compound  case  theory  remark  Cu 2p3/2 binding energy (referenced to the Fermi level, calibrated to one measured line) [eV]  Cu 2p3/2 core-level shift with respect to the substrate line [eV]
clean Cu(111)  surface Cu atom (bonded to H and 9 Cu, and to Ge of the adsorbate; 0.1 Å above the adsorbate-free surface's top heavy atom) beside reacted GeH4 (split into GeH3 (on Cu) and H (on Cu)), adsorbed at a surface density of 1.14 × 10¹⁴ per cm²  PBEsol ΔSCF on r²SCAN+rVV10 geometries  its lab check passed, but had no case like this; other products may be lower  932.91  0.09